When an In atom (bonded to 5 O at 2.03 to 2.50 Å) in low-density non-crystalline InGaZnO4 (mass density 5.53 g/cm³) (defect-free, quenched sample 6) is calculated with HSE06 on r2SCAN geometries (remark: such values missed their lab check, which had only other elements; a learned potential made the glass), the quadrupole coupling C_Q of ¹¹⁵In is 324 MHz.